Relaxed structures from a DFT study of these cases:
- bulk wurtzite GaN; stress-free
- bulk cubic perovskite SrRuO3; stress-free
- a shorted capacitor of wurtzite GaN (0001) between RuO2-ended SrRuO3(001) electrodes; 8 cation planes thick, cubic perovskite SrRuO3 strained to fit the film, single domain

They can include metastable forms, forms that only their symmetry keeps from distorting, and reference structures, such as a clean host or a free molecule. Many lattices were held, and may come from another functional. Learned potentials proposed many of the starting structures, and made any amorphous part.

A periodic stack of film and electrode (72 Ga, 72 N, 55 O, 20 Ru and 15 Sr atoms), relaxed in r2SCAN+rVV10 with its third lattice vector free:
234
Lattice="0 5.5101 0 -14.3157 2.7551 0 0.8625 1.3078 34.5281" pbc="T T T"
Ga -7.95 2.652 0.076
Ga -1.607 2.93 0.067
Ga -6.447 5.475 0.07
Ga -14.205 8.161 0.143
N -11.15 2.734 1.809
N -12.732 5.481 1.914
N -9.593 5.46 1.919
N -3.194 5.513 1.873
N -7.977 2.732 2.031
N -4.767 2.719 1.96
N -1.632 2.745 1.996
N -6.356 5.475 2.033
N -0.019 5.509 2.049
Ga -11.152 6.417 2.505
Ga -1.626 0.909 2.594
Ga -9.588 3.643 2.551
Ga -6.373 3.631 2.595
Ga 0.005 3.632 2.573
Ga -12.696 3.665 2.554
Ga -3.215 3.677 2.587
Ga -7.995 6.378 2.551
Ga -4.782 6.406 2.604
N -1.618 0.891 4.546
N -12.726 3.646 4.52
N -9.577 3.64 4.523
N -0.012 3.638 4.534
N -3.201 3.66 4.542
N -11.154 6.411 4.494
N -7.98 6.385 4.531
N -6.374 3.63 4.558
N -4.777 6.397 4.558
Ga -7.984 2.714 5.137
Ga -12.729 5.482 5.139
Ga -9.574 5.478 5.135
Ga -6.388 5.474 5.148
Ga -0.007 5.483 5.135
Ga -11.15 2.719 5.155
Ga -4.786 2.725 5.173
Ga -1.606 2.732 5.155
Ga -3.196 5.483 5.192
N -11.154 2.714 7.117
N -7.975 2.717 7.111
N -4.785 2.719 7.131
N -1.608 2.721 7.119
N -12.74 5.473 7.107
N -9.568 5.471 7.107
N -6.382 5.474 7.118
N -3.196 5.473 7.142
N -0.015 5.476 7.105
Ga -1.6 0.883 7.74
Ga -12.743 3.637 7.731
Ga -9.563 3.636 7.731
Ga -6.386 3.635 7.734
Ga -0.013 3.639 7.73
Ga -11.152 6.388 7.736
Ga -7.977 6.389 7.73
Ga -4.795 6.391 7.743
Ga -3.197 3.633 7.752
N -1.601 0.883 9.704
N -12.739 3.636 9.697
N -9.56 3.639 9.7
N -6.378 3.637 9.703
N -3.196 3.637 9.713
N -0.012 3.639 9.698
N -11.15 6.391 9.7
N -7.971 6.392 9.699
N -4.787 6.394 9.704
Ga -11.149 2.718 10.318
Ga -7.97 2.719 10.32
Ga -4.789 2.717 10.329
Ga -1.601 2.72 10.324
Ga -12.739 5.47 10.319
Ga -9.561 5.474 10.323
Ga -6.378 5.476 10.318
Ga -3.197 5.478 10.321
Ga -0.011 5.474 10.325
N -11.146 2.723 12.28
N -7.965 2.731 12.285
N -4.783 2.724 12.299
N -1.6 2.729 12.286
N -12.735 5.476 12.282
N -9.561 5.485 12.292
N -6.371 5.49 12.278
N -3.196 5.49 12.28
N -0.005 5.483 12.294
Ga -1.606 0.89 12.9
Ga -12.723 3.645 12.914
Ga -9.561 3.644 12.902
Ga -0.005 3.64 12.905
Ga -6.375 3.659 12.899
Ga -3.19 3.658 12.899
Ga -11.157 6.403 12.908
Ga -7.96 6.401 12.897
Ga -4.783 6.394 12.924
N -0.002 3.65 14.866
N -12.701 3.652 14.885
N -9.559 3.652 14.864
N -6.37 3.683 14.857
N -3.184 3.679 14.856
N -11.172 6.411 14.877
N -7.961 6.41 14.857
N -4.78 6.395 14.905
N -1.599 6.408 14.859
Ga -7.95 2.744 15.447
Ga -4.776 2.749 15.446
Ga -1.607 2.738 15.458
Ga -12.75 5.479 15.522
Ga -9.567 5.504 15.452
Ga -6.392 5.504 15.544
Ga -3.167 5.5 15.544
Ga 0.004 5.5 15.456
Ga -11.12 8.23 15.529
N -7.928 2.773 17.38
N -4.765 2.776 17.371
N -1.616 2.765 17.394
N -9.594 5.528 17.382
N 0.033 5.525 17.388
N -12.794 5.455 17.53
N -11.069 8.207 17.548
N -6.433 5.53 17.572
N -3.125 5.527 17.561
Ga -6.343 3.632 18.034
Ga -9.451 3.739 18.006
Ga -0.089 3.732 18.012
Ga -12.701 3.567 18.107
Ga -3.192 3.64 18.051
Ga -11.174 6.308 18.133
Ga -4.773 6.443 18.128
Ga -8.093 6.529 18.097
Ga -1.469 6.515 18.123
O -0.931 1.233 19.939
O -6.198 3.478 19.91
O -3.309 3.459 19.943
O -9.247 3.971 19.854
O -0.264 3.972 19.861
O -8.638 6.744 19.915
O -12.263 3.417 19.989
O -11.622 6.153 20.02
Ru -10.493 7.882 20.128
Ru -7.48 5.037 20.234
Ru -13.395 5.112 20.212
Ru -4.763 2.038 20.287
Ru -2.037 5.013 20.298
O -3.431 6.21 20.818
O -6.126 6.251 20.797
Sr -10.398 5.029 21.992
O -10.115 7.607 22.019
Sr -13.344 7.799 21.989
O 0.462 2.101 22.069
O -7.898 4.638 22.126
O -1.425 4.632 22.143
Sr -1.997 2.206 22.155
Sr -7.615 7.7 22.163
O -4.877 2.53 22.253
Sr -4.838 4.942 22.367
O -11.807 3.721 23.598
O -12.108 6.467 23.715
O -3.331 6.284 23.776
Ru -10.542 7.715 23.944
Ru -13.378 4.96 23.979
O -9.262 6.15 24.029
O -6.32 6.453 23.965
Ru -4.73 2.183 24.078
O -3.223 3.525 24.074
Ru -7.674 4.94 24.068
Ru -1.843 4.941 24.063
O -0.424 6.268 24.183
O -8.969 3.399 24.257
O -6.072 3.714 24.287
O -0.494 3.503 24.486
O -12.975 4.801 25.923
Sr -10.504 4.94 25.868
O -10.718 7.677 25.91
Sr -7.583 7.702 25.914
O -4.601 2.034 26.001
Sr -1.932 2.187 26.023
Sr -4.734 4.91 26.034
O -7.655 5.054 25.956
O -2.231 5.195 25.98
Sr -13.331 7.662 25.996
O -0.431 3.567 27.644
O -6.375 3.368 27.683
O -9.354 3.865 27.769
Ru -7.636 4.975 27.834
O -0.512 6.327 27.822
O -8.772 6.637 27.815
Ru -4.749 2.194 27.927
O -3.385 3.655 27.93
Ru -13.344 4.878 27.908
Ru -1.895 4.94 27.91
O -5.932 6.096 27.859
Ru -10.502 7.694 27.854
O -11.788 6.103 27.967
O -12.157 8.806 28.073
O -3.217 6.432 28.222
O -7.481 4.96 29.735
O -10.291 7.644 29.697
Sr -1.788 2.159 29.809
O -5.093 2.432 29.805
O -1.65 4.632 29.835
Sr -10.402 4.939 29.763
O 0.692 2.158 29.917
Sr -4.895 4.986 29.868
Sr -13.388 7.63 29.892
Sr -7.574 7.711 29.855
O -3.368 6.424 31.261
O -9.008 3.585 31.38
O -11.842 6.366 31.372
O -11.731 8.999 31.468
O -8.977 6.306 31.619
O -3.477 3.649 31.668
Ru -10.313 7.658 31.742
Ru -7.717 4.922 31.845
Ru -2.187 4.988 31.794
O -6.106 6.362 31.827
Ru -4.76 7.729 31.812
O -6.316 3.634 31.934
Ru -12.898 4.868 31.921
O -0.578 5.701 31.871
N -0.106 2.573 32.749
N -11.946 4.949 33.827
N -8.526 4.933 33.809
N -10.296 7.684 33.785
N -4.068 7.712 33.842
N -0.662 2.314 33.884
N -2.375 4.993 33.883
N 0.842 4.991 34.043
N -7.111 7.692 34.127
O -5.498 4.943 34.242
Ga -10.243 4.051 34.296
Ga -11.908 6.792 34.427
Ga -8.684 6.776 34.432
Ga -2.476 6.813 34.433
Ga -3.92 4.007 34.517
